rev-vdW-DF2 predicts that Me-amd adsorbed on Si-terminated IrSi(011) (axes b < a < c) (Me-amd: N,N'-dimethylacetamidinate) has a net charge of the adsorbed species by Bader analysis of -0.83 e, a work function change upon adsorption at one adsorbate per 1.57 nm² of -1.12 eV and an upper end of the adsorbate's harmonic vibrational spectrum of 3087 cm^-1.
HSE06-D3(BJ)//r²SCAN+rVV10 predicts that the etch step (*N)2(*NH)SnF + HF(g) + H2O(g) → (*N)2SnF2···*NH2 + H2O(g) (HF adding across the Sn-N back bond (to *NH), with H2O as the proton's relay; Sn in place of the reacting Si atom) on β-Si3N4(0001) with a mixed termination of 6.0 NH2 nm⁻² and 6.0 NH nm⁻² (1.50 nm² cell) has a lowest unoccupied orbital energy ε_LUMO of the slab relative to E_vac (post-step, any volatile product removed) of -0.89 eV.
transition-state theory on r²SCAN+rVV10 gives the reaction [C2H3O2]* + HfCp(NMe2)3 → NMe2* + [C2H3O2]Hf(C5H5)(NMe2)2* (HfCp(NMe2)3 = (cyclopentadienyl)tris(dimethylamido)hafnium) at a full inhibitor layer of acetic acid (bound by AcOH → C2H3O2* + ½ H2; 6.7 per nm²), less one molecule per cell, on bare Cu(111) (1.48 nm² cell, gas at 10 Pa) (remark: not checked against measurements; an unconfirmed saddle; with estimated vibrations) a log10(ν / s⁻¹) of the reaction out of the adsorbed state at 250 °C of 12.7 and a log10[k(250 °C)/s⁻¹] for the adsorbed precursor state reacting of -3.7.
r²SCAN-D4/SMD//B3LYP-D4 gives the wet-etch step in which aqueous HF2⁻ cleaves the SiC or SiCO model cluster Si(OH)3-CH2SiH3 at the Si-C bond (6 further explicit waters, etchant at 1 mol/L, associative path) (remark: this method missed its lab check) a Gibbs free energy of activation ΔG‡ at 25 °C for the greatest climb from the reactants or any previously reached minimum of 139.6 kJ mol⁻¹ and a log10(k_Eyring/s⁻¹) per bond at 25 °C with 1 mol/L etchant of -11.7.